DFT results

crystal, space group, functional, energy span from the hole-doping limit to the electron-doping limit [eV]
Cu3 La3 Sb4, I-43d, "derived from HSE06, and from the study of doping limits (r2SCAN, against HSE06's band edges)", 1.03